First-principles data

HISS predicts that Sc$_{3}$Se (#82) has a density of states within about 0.4 eV of the Fermi level of 0.784 states/eV per atom.
r2SCAN+rVV10 gives a neutral Sn interstitial in CdSnSe$_{2}$ (#2) (24-atom supercell) a calculated gap between filled and empty levels of 0.159 eV.
PBEsol predicts that CaInAs (#129) has an elastic constant C33 of 73.43 GPa, an elastic constant C44 of 15.72 GPa, a Poisson's ratio (Hill average) of 0.281, a longitudinal speed of sound in a polycrystal of 3.736 km/s, a transverse speed of sound in a polycrystal of 2.062 km/s and an elastic Debye temperature of 230.2 K.
r2SCAN gives a (11$\bar{2}$0)-oriented Sr$_{2}$RhGa surface (#160) (10.7 Å thick layer) a surface energy of 0.71 J/m².